Computed values

amorphous Al2O3 with 7.2 OH/nm², full inhibitor layer of (dimethylamino)dimethyl(3,3,3-trifluoropropyl)silane (bound by SiMe2(C2H4CF3)(NMe2) + H* → SiC5H10F3* + C2H7N), 1.11 nm² cell, 1.8 molecules per nm² by r²SCAN+rVV10 (remark: one patch of a glass that a learned potential made; the slab has a lower form) => largest pinhole diameter after desorption of the least strongly bound molecule 6.3 Å, fraction of surface area covered by the molecules' vdW spheres 0.83, diameter of the largest gap in the layer 1.8 Å, mean top-atom height of the adsorbed molecules above the surface 3.9 Å
bare (111) face of copper, full inhibitor layer of (diethylamino)trimethylsilane (bound by SiMe3(NEt2) → SiC7H18N* + ½ H2), 1.48 nm² cell, 1.3 molecules per nm² by r²SCAN+rVV10 (remark: the full layer is unfavourable at 200 °C and 100 Pa; this layer may not form) => largest pinhole diameter after desorption of the least strongly bound molecule 7.2 Å, fraction of surface area covered by the molecules' vdW spheres 0.70, diameter of the largest gap in the layer 5.0 Å, mean top-atom height of the adsorbed molecules above the surface 6.6 Å
amorphous HfO2 with 6.7 OH per nm², full inhibitor layer of trichloro(propyl)silane (bound by Si(nPr)Cl3 + H* → SiC3H7Cl2* + HCl), 1.19 nm² cell, 2.5 molecules per nm² by r²SCAN+rVV10 (remark: one patch of a glass that a learned potential made) => largest pinhole diameter after desorption of the least strongly bound molecule 5.2 Å, fraction of surface area covered by the molecules' vdW spheres 0.82, diameter of the largest gap in the layer 2.7 Å, mean top-atom height of the adsorbed molecules above the surface 4.2 Å
bare TiN(100) surface, full inhibitor layer of aniline (bound by aniline → C6H6N* + ½ H2), 1.78 nm² cell, 4.5 molecules per nm² by r²SCAN+rVV10 (remark: its electronic state is in doubt) => largest pinhole diameter after desorption of the least strongly bound molecule 2.0 Å, fraction of surface area covered by the molecules' vdW spheres 0.92, diameter of the largest gap in the layer 0.9 Å, mean top-atom height of the adsorbed molecules above the surface 6.5 Å
amorphous WO3 with 4.1 OH per nm² (a model of tungsten's native oxide), full inhibitor layer of butylphosphonic acid (bound by BuPO3H2 + OH* → PC4H10O3* + H2O), 1.46 nm² cell, 1.4 molecules per nm² by r²SCAN+rVV10 (remark: one more molecule would fit; one patch of a glass that a learned potential made) => largest pinhole diameter after desorption of the least strongly bound molecule 8.0 Å, fraction of surface area covered by the molecules' vdW spheres 0.56, diameter of the largest gap in the layer 5.3 Å, mean top-atom height of the adsorbed molecules above the surface 3.4 Å
amorphous SiO2 with 4.1 OH/nm², full inhibitor layer of trichloro(propyl)silane (bound by Si(nPr)Cl3 + H* → SiC3H7Cl2* + HCl), 1.45 nm² cell, 2.8 molecules per nm² by r²SCAN+rVV10 (remark: one patch of a glass that a learned potential made; the slab has a lower form; this layer may not form) => largest pinhole diameter after desorption of the least strongly bound molecule 4.4 Å, fraction of surface area covered by the molecules' vdW spheres 0.90, diameter of the largest gap in the layer 2.2 Å, mean top-atom height of the adsorbed molecules above the surface 4.1 Å
a-Si3N4 surface bearing 4.3 NH2 groups and 4.3 NH groups per nm², full inhibitor layer of benzoic acid (bound by PhCOOH + NH2* → C7H5O2* + NH3), 1.16 nm² cell, 4.3 molecules per nm² by r²SCAN+rVV10 (remark: one patch of a glass that a learned potential made; the slab has a lower form) => largest pinhole diameter after desorption of the least strongly bound molecule 2.5 Å, fraction of surface area covered by the molecules' vdW spheres 0.97, diameter of the largest gap in the layer 0.7 Å, mean top-atom height of the adsorbed molecules above the surface 5.5 Å